First-principles data

PBEsol ΔSCF on r2SCAN+rVV10 geometries run on clean (010) face of orthorhombic NiSi (Pnma, shortest axis b), surface Si atom (bonded to 4 Ni, and to Cl and Nb of the adsorbate; 0.1 Å above the adsorbate-free surface's top heavy atom; one of 2 alike) beside reacted NbCl5 (split into Cl3Nb (on Ni and Si), Cl (on Si) and Cl (on Ni and Si)), areal coverage of 0.89 per square nanometer (remark: its lab check passed, but had no case like this; the thin slab distorts; the surface is metastable, as it has a lower form; other products may be lower) finished: Si 2p3/2 core-level binding energy relative to E_F (calibrated against one experimental peak) = 100.14 eV, E_B(Si 2p3/2) − E_B(substrate Si 2p3/2) = 0.38 eV